DFT results

| compound | space group | method | remark | formation enthalpy [eV/atom] |
|---|---|---|---|---|
| AlZnCo2Pd2Ti2 | P-4m2 | r²SCAN | - | -0.49 |
| Al4InN2As3 | R3m | HSE | doubtful: it includes the strain energy of another functional's geometry | -0.35 |
| AlCu2Au | P4/mmm | AM05 | doubtful: it includes the strain energy of another functional's geometry | -0.23 |
| Zr2Hf2Se7Te | Pm | vdW-DF2 | doubtful: it includes the strain energy of another functional's geometry | -1.24 |
| SnW3V2 | Cmmm | SG4 | - | 0.18 |
| NbTaC2 | C2/m | LDA | - | -0.71 |
| Ga2RuHf | Cmcm | r²SCAN+rVV10 | doubtful: it includes the strain energy of another functional's geometry | -0.49 |
| RuNb3Zr | R3m | r²SCAN | - | -0.15 |